Computed values

Compound, Case, Functional, Remark, Thermochemical threshold at 0 K [eV]
the gas-phase dissociative electron attachment e⁻ + La(tBu)Cl2 → LaCl2 + tBu⁻, -, r²SCAN-D4//ωB97X-D3(BJ), not checked against measurements, 2.49
the gas-phase dissociative electron attachment e⁻ + OtBu → tBu⁻ + O, parent molecule: tert-butoxyl radical, B2GP-PLYP-D3(BJ)//ωB97X-D3(BJ), not checked against measurements, 3.93
the gas-phase ion-pair formation e⁻ + TiOI → TiI⁺ + O⁻ + e⁻, -, r²SCAN-D4//ωB97X-D3(BJ), not checked against measurements, 12.53
gas-phase dissociative electron attachment e⁻ + EtCpH → C6H7⁻ (SMILES [CH2]C1=CC=CC1) + CH3, parent molecule: 1-ethylcyclopentadiene, B2GP-PLYP-D3(BJ)//ωB97X-D3(BJ), not checked against measurements, 2.33
the gas-phase dissociative ionization e⁻ + GeHF2Cl → GeHFCl⁺ + F + 2 e⁻, -, r²SCAN-D4//ωB97X-D3(BJ), not checked against measurements, 13.91
the gas-phase dissociative electron attachment e⁻ + toluene → Ph + CH3⁻, -, r²SCAN-D4//ωB97X-D3(BJ), not checked against measurements, 4.14
gas-phase dissociative electron attachment e⁻ + GeF4(SMe2) → GeF4⁻ + Me2S, -, B2GP-PLYP-D3(BJ)//ωB97X-D3(BJ), not checked against measurements, -0.91
gas-phase dissociative electron attachment e⁻ + Mo(NMe2)2 → Mo(NMe2)⁻ + NMe2, -, r²SCAN-D4//ωB97X-D3(BJ), not checked against measurements, 2.63
the gas-phase dissociative ionization e⁻ + IrOBr → IrBr + O⁺ + 2 e⁻, -, B2GP-PLYP-D3(BJ)//ωB97X-D3(BJ), not checked against measurements, 19.12
gas-phase dissociative electron attachment e⁻ + SnH2(NMe2)2 → SnH(NMe2)2 + H⁻, -, PBE0-D3(BJ)//ωB97X-D3(BJ), not checked against measurements, 2.21
gas-phase dissociative electron attachment e⁻ + Ru(cod) → Ru⁻ + cod, "cod: 1,5-cyclooctadiene", ωB97M-V//ωB97X-D3(BJ), not checked against measurements; an atom's spin-orbit lowering may be too small, 1.95
NO⁻ formation by electron attachment to gas-phase NO2 with loss of a neutral oxygen atom, -, r²SCAN-D4//ωB97X-D3(BJ), not checked against measurements, 3.31
SnHBr2 + H⁺ + 2e⁻ channel in the electron ionization of gas-phase SnH2Br2, -, r²SCAN-D4//ωB97X-D3(BJ), not checked against measurements, 16.43
gas-phase dissociative ionization e⁻ + BH3(OMe2) → BH3 + Me2O⁺ + 2 e⁻, -, CCSD(T)//ωB97X-D3(BJ), not checked against measurements, 10.71
HfCl2⁻ formation by electron attachment to gas-phase HfCl2Br with loss of a neutral bromine atom, -, ωB97M-V//ωB97X-D3(BJ), not checked against measurements, 3.02
the gas-phase ion-pair formation e⁻ + Mg(tBu)Cl → MgCl⁻ + tBu⁺ + e⁻, -, CCSD(T)//ωB97X-D3(BJ), not checked against measurements, 7.36